## Pt-Ni-Cu compound Pt2NiCu9 (space group P-3m1), (0001)-oriented surface, 18.8 Å thick
DFT (PBEsol) results
WF: 5.11 eV

## Nb2Ir2In (space group P4/mbm), (100) surface, 3.8 Å film
DFT (PBEsol) results
WF: 4.46 eV

## cobalt rhenium oxide (CoRe2O8) (space group P-3m1), two-dimensional crystal, layer number N = 1
DFT-LDA results
WF: 6.75 eV

## Sc-Pd-Cu-Sn compound ScPdCuSn (space group F-43m), (110)-oriented surface, 6.8 Å thick
HSEsol results
WF: 4.25 eV